Simulation summary

Compound  Case  Theory  Remark  Result
bare TiN(100)  reaction [C4H12NSi]* + Hf(NMe2)4 → NMe2* + [C4H12NSi]Hf(NMe2)3* (Hf(NMe2)4 = tetrakis(dimethylamido)hafnium) at a full inhibitor layer of bis(dimethylamino)dimethylsilane (bound by SiMe2(NMe2)2 → SiC4H12N* + C2H6N*; 1.1 per nm²), 1.78 nm² cell  r2SCAN+rVV10  an unconfirmed saddle; other bonds change too  shorter reacting Hf–N bond distance at the saddle point 2.38 Å; longer reacting Hf–N bond distance at the saddle point 2.79 Å; r‡(N–Ti) for the reacting atoms 2.57 Å
clean W(110)  reaction Hf(NMe2)4 → Hf(NMe2)3* + NMe2* (Hf(NMe2)4 = tetrakis(dimethylamido)hafnium) at a full inhibitor layer of isopropanol (bound by iPrOH → C3H7O* + ½ H2; 4.0 per nm²), less one molecule per cell,, 1.48 nm² cell  r2SCAN+rVV10  the inhibitors move aside, over an unknown barrier  r‡(Hf–N) for the reacting atoms 3.19 Å; r‡(N–W) for the reacting atoms 2.06 Å
bare C54-TiSi2(001) slab  reaction Hf(NMe2)4 → Hf(NMe2)3* + NMe2* (Hf(NMe2)4 = tetrakis(dimethylamido)hafnium) at a full inhibitor layer of pyridine (bound by pyridine → C5H4N* + H*; 3.8 per nm²), less one molecule per cell,, 1.57 nm² cell  r2SCAN+rVV10  an unconfirmed saddle; the inhibitors move aside, over an unknown barrier; the slab has a lower form  r‡(Hf–N) for the reacting atoms 2.67 Å; r‡(N–Ti) for the reacting atoms 2.23 Å
bare Cu(111)  reaction Hf(NEtMe)4 → Hf(NEtMe)3* + NEtMe* (Hf(NEtMe)4 = tetrakis(ethylmethylamido)hafnium) at a full inhibitor layer of 3-hexyne (bound by hexyne → C6H9* + ½ H2; 2.7 per nm²), less one molecule per cell,, 1.48 nm² cell  r2SCAN+rVV10  the inhibitors move aside, over an unknown barrier  r‡(Hf–N) for the reacting atoms 3.16 Å; r‡(N–Cu) for the reacting atoms 1.95 Å
clean Co(0001)  reaction [C5H14NSi]* + HfCl4 → Cl* + [C5H14NSi]HfCl3* at a full inhibitor layer of (dimethylamino)trimethylsilane (bound by SiMe3(NMe2) → SiC5H14N* + ½ H2; 2.0 per nm²), 1.47 nm² cell  r2SCAN+rVV10  -  r‡(Hf–N) for the reacting atoms 2.28 Å; r‡(Hf–Cl) for the reacting atoms 3.14 Å; r‡(Cl–Co) for the reacting atoms 2.36 Å
amorphous Si3N4 with 4.3 NH2 and 4.3 NH per 100 Å² of surface  reaction N-H* + HfI4 → N-HfI3* + HI at a full inhibitor layer of butanal (bound by butanal → C4H8O*; 0.9 per nm²), 1.16 nm² cell  r2SCAN+rVV10  one patch of a glass that a learned potential made; the slab has a lower form  r‡(Hf–N) for the reacting atoms 2.14 Å; shorter reacting N–H bond distance at the saddle point 1.27 Å; longer reacting N–H bond distance at the saddle point 2.97 Å; r‡(Hf–I) for the reacting atoms 6.22 Å; r‡(H–I) for the reacting atoms 4.11 Å
clean Mo(110)  reaction Hf(NMe2)4 → Hf(NMe2)3* + NMe2* (Hf(NMe2)4 = tetrakis(dimethylamido)hafnium) at a full inhibitor layer of ethanol (bound by EtOH → C2H5O* + ½ H2; 5.9 per nm²), 1.54 nm² cell  r2SCAN+rVV10  -  r‡(Hf–N) for the reacting atoms 3.19 Å; r‡(N–Mo) for the reacting atoms 2.33 Å
clean Ru(0001)  reaction Hf(NEtMe)4 → Hf(NEtMe)3* + NEtMe* (Hf(NEtMe)4 = tetrakis(ethylmethylamido)hafnium) at a full inhibitor layer of acetylacetone (enol) (bound by Hacac → C5H7O2* + ½ H2; 2.5 per nm²), 1.57 nm² cell  r2SCAN+rVV10  the inhibitors move aside, over an unknown barrier  r‡(Hf–N) for the reacting atoms 2.67 Å; r‡(N–Ru) for the reacting atoms 2.26 Å